Calculated properties

Calculations on a B_Si substitution at a Si dangling bond backed by two C and one N, near the interface of nitridated SiO2 on 4H-SiC(11-20) (0.7 Å into the 4H-SiC from interface 2) with HSE06 (remark: one site in one model) yield a net spin moment (charge state +1) of 1 μB, a length of the B atom's shortest bond, to N (charge state +1) of 1.351 Å, an intrinsic atomic orbital (IAO) charge of the B atom (charge state +1) of 0.41 e and a largest Hirshfeld spin of one atom, on C (charge state +1) of 0.60 μB.
Calculations on an O vacancy near the interface of amorphous SiO2 on β-Ga2O3(-201) (1.0 Å into the β-Ga2O3 from interface 1, at a site bonded to 3 Ga) with HSE06 (remark: one site in one model) yield a net spin moment (charge state +2) of 0.00 μB and a shortest distance across the vacancy, Ga-Ga (charge state +2) of 3.45 Å.
With HSE06, we obtain for missing O atom with F added, near the boundary of amorphous La2O3 on amorphous SiO2 (3.1 Å into the amorphous La2O3 from interface 1) (remark: one site in one model) a net spin moment (charge state -1) of 0.00 μB, a length of the F atom's shortest bond, to La (charge state -1) of 2.363 Å, an intrinsic atomic orbital (IAO) charge of the F atom (charge state -1) of -0.49 e and a largest Hirshfeld spin of one atom, on La (charge state -1) of 0.12 μB.
Calculations on a Si dangling bond (backed by two Si and one Ge, a model of the Pb1 centre) with added F near the interface of SiO2 on Si0.75Ge0.25(001) strained to Si (1.0 Å into the Si0.75Ge0.25 from interface 1) with HSE06 (remark: one site in one model) yield a net spin moment (charge state 0) of 0.00 μB, a length of the F atom's shortest bond, to Si (charge state 0) of 1.611 Å and an intrinsic atomic orbital (IAO) charge of the F atom (charge state 0) of -0.54 e.
With HSE06, we obtain for an H interstitial near the interface of fully strained In0.5Ga0.5As on InP(001) (3.1 Å into the In0.5Ga0.5As from interface 1, bonded to 1 As at charge +1, bonded to 1 Ga at charge -1) (remark: one site in one model) a net spin moment (charge state -1) of 0.00 μB, a length of the H atom's shortest bond, to Ga (charge state -1) of 1.647 Å and an intrinsic atomic orbital (IAO) charge of the H atom (charge state -1) of -0.18 e.
With HSE06, we obtain for a Ga vacancy near the Al2SiO5/GaN(0001) interface (0.8 Å into the GaN from interface 1, the Ga face, (0001), of GaN against Al2SiO5, at a site bonded to 3 N + 1 O) (remark: one site in one model; the defect moves or rebonds away from this site) a net spin moment (charge state +3) of 0.00 μB and a shortest distance across the vacancy, N-N (charge state +3) of 1.10 Å.
Calculations on one N2 molecule on free-standing monolayer 1H-MoS2 with a vacancy of one Mo and all its six S neighbours (in its physisorption well) with rev-vdW-DF2 on r2SCAN+rVV10 geometries (remark: the molecule can also react with the sheet) yield a net spin moment of 6 μB.
With HSE06, we obtain for an O vacancy with added 2 H near the interface of Al2O3 on GaN(0001) (1.1 Å into the amorphous Al2O3 from interface 1, the Ga face, (0001), of GaN against Al2O3) (remark: one site in one model; the passivant doesn't stay bonded at the defect) a net spin moment (charge state +4) of 0.00 μB.
With HSE06, we obtain for an O vacancy plus added NH near the interface between amorphous Al2O3 and the amorphous SiO2 beneath it (1.2 Å into the amorphous Al2O3 from interface 1) (remark: one site in one model; the passivant doesn't stay bonded at the defect; the defect moves or rebonds away from this site) a net spin moment (charge state +6) of 0.00 μB.
With HSE06, we obtain for O interstitial defect in the vicinity of the orthorhombic Hf0.5Zr0.5O2(100)/a-SiO2 interface (0.8 Å into the amorphous SiO2 from interface 2, bonded to 1 O + 1 Si at charge +2, bonded to 1 Hf + 2 Si at charge -2) (remark: one site in one model) a net spin moment (charge state -1) of 1 μB, a length of the O atom's shortest bond, to Si (charge state -1) of 1.627 Å, an intrinsic atomic orbital (IAO) charge of the O atom (charge state -1) of -0.77 e and a largest Hirshfeld spin of one atom, on O (charge state -1) of 0.60 μB.
With HSE06, we obtain for interstitial hydrogen near the interface between SiO2 and Ge(001) (4.2 Å into the Ge from interface 2, bonded to 2 Ge at charge +1, bonded to 1 Ge at charge -1) (remark: one site in one model; its depth differs with its charge) a net spin moment (charge state +1) of 0.00 μB, a length of the H atom's shortest bond, to Ge (charge state +1) of 1.696 Å and an intrinsic atomic orbital (IAO) charge of the H atom (charge state +1) of -0.09 e.
With HSE06, we obtain for the C-for-O substitution with H introduced near the bixbyite In2O3(001)/amorphous Al2O3 heterointerface (6.2 Å into the bixbyite In2O3 from interface 1) (remark: one site in one model) a net spin moment (charge state +4) of 1 μB and a largest Hirshfeld spin of one atom, on C (charge state +4) of 0.32 μB.
Calculations on a Si dangling bond (backed by two Si and one O) with Sb in place of the Si near the interface of La-doped HfO2/SiO2 on Si(001) (0.4 Å into the Si from interface 4, the lower (001) face of Si against SiO2) with HSE06 (remark: one site in one model) yield a net spin moment (charge state 0) of 0.00 μB, a length of the Sb atom's shortest bond, to O (charge state 0) of 1.991 Å and an intrinsic atomic orbital (IAO) charge of the Sb atom (charge state 0) of 0.63 e.
With HSE06, we obtain for a dangling-bond center As2O≡In• near the interface between Al2O3 and an In-terminated InAs(001) substrate (0.5 Å into the InAs from interface 2, the lower cation-terminated (001) face of InAs against Al2O3) (remark: one site in one model; a charge may be bound only by the small cell) a net spin moment (charge state -1) of 0.00 μB, a length of the In atom's shortest bond, to O (charge state -1) of 2.263 Å and an intrinsic atomic orbital (IAO) charge of the In atom (charge state -1) of 0.35 e.
With HSE06, we obtain for a •N≡Al2Ga dangling bond with an added F, near the interface of Si3N4 on polar-face Al0.25Ga0.75N (1.0 Å into the Al0.25Ga0.75N from interface 2, the N face, (000-1), of Al0.25Ga0.75N against Si3N4) (remark: one site in one model; the passivant doesn't stay bonded at the defect; the defect moves or rebonds away from this site; its depth differs with its charge) a net spin moment (charge state -1) of 1 μB, a length of the F atom's shortest bond, to Al (charge state -1) of 1.749 Å, an intrinsic atomic orbital (IAO) charge of the F atom (charge state -1) of -0.60 e and a largest Hirshfeld spin of one atom, on N (charge state -1) of 0.69 μB.
Calculations on a Ga vacancy near the interface of SiO2 on polar Al0.25Ga0.75N (3.2 Å into the Al0.25Ga0.75N from interface 1, the metal face, (0001), of Al0.25Ga0.75N against SiO2, at a site bonded to 4 N) with HSE06 (remark: one site in one model) yield a net spin moment (charge state 0) of 3 μB, a shortest distance across the vacancy, N-N (charge state 0) of 3.53 Å and a largest Hirshfeld spin of one atom, on N (charge state 0) of 0.78 μB.
Calculations on N_2O≡B in place of N_2O≡Si• near the interface of Si2N2O on Si(001) (3.4 Å into the amorphous Si2N2O from interface 2) with HSE06 (remark: one site in one model) yield a net spin moment (charge state 0) of 0.00 μB, a length of the B atom's shortest bond, to O (charge state 0) of 1.418 Å and an intrinsic atomic orbital (IAO) charge of the B atom (charge state 0) of 0.57 e.
With HSE06+D3(BJ), we obtain for an O vacancy with added F near the interface of amorphous Al2O3 on SnO(001) (1.1 Å into the amorphous Al2O3 from interface 1) (remark: one site in one model) a net spin moment (charge state +1) of 0.00 μB, a length of the F atom's shortest bond, to Al (charge state +1) of 1.757 Å and an intrinsic atomic orbital (IAO) charge of the F atom (charge state +1) of -0.49 e.
Calculations on a regular O atom (as a self-trapping site) near the interface of amorphous HfO2 on amorphous SiO2 (4.6 Å into the amorphous HfO2 from interface 2, at a site bonded to 2 Hf) with HSE06 (remark: one site in one model; the defect moves or rebonds away from this site) yield a net spin moment (charge state +2) of 0.00 μB.
Calculations on missing O atom with Se added, near the boundary of amorphous Al2O3 on amorphous InGaZnO4 (0.2 Å into the amorphous InGaZnO4 from interface 1) with HSE06 (remark: one site in one model) yield a net spin moment (charge state 0) of 0.00 μB, a length of the Se atom's shortest bond, to Zn (charge state 0) of 2.296 Å and an intrinsic atomic orbital (IAO) charge of the Se atom (charge state 0) of -0.63 e.
With r2SCAN+rVV10, we obtain for one S atom on free-standing monolayer h-BN with a four-atom hole (one B and its three neighbours) (at the transition state for passing through) (remark: bonds of the sheet break open) a net spin moment of 0.00 μB.
With r2SCAN+rVV10, we obtain for single C atom on free-standing 1L h-BN with a one-ring hexavacancy (where it lands) a net spin moment of 2 μB.
With HSE06, we obtain for an extra hydrogen atom in an interstitial position near the boundary between HfO2/SiO2 and the (001) face of Si0.75Ge0.25 strained to match silicon (0.1 Å into the Si0.75Ge0.25 from interface 1, the upper (001) face of Si0.75Ge0.25 against SiO2, bonded to 1 Ge + 1 Si at charge +1, bonded to 1 Si at charge -1) (remark: one site in one model) a net spin moment (charge state 0) of 1 μB, a length of the H atom's shortest bond, to Si (charge state 0) of 1.481 Å, an intrinsic atomic orbital (IAO) charge of the H atom (charge state 0) of -0.14 e and a largest Hirshfeld spin of one atom, on Ge (charge state 0) of 0.44 μB.
With HSE06, we obtain for a near-interface V_As–H defect at Al2O3 on the cation-terminated In0.5Ga0.5As(001) surface (4.9 Å into the In0.5Ga0.5As from interface 1, the upper cation-terminated (001) face of In0.5Ga0.5As against Al2O3) (remark: one site in one model) a net spin moment (charge state +2) of 0.00 μB, a length of the H atom's shortest bond, to Ga (charge state +2) of 1.599 Å and an intrinsic atomic orbital (IAO) charge of the H atom (charge state +2) of -0.14 e.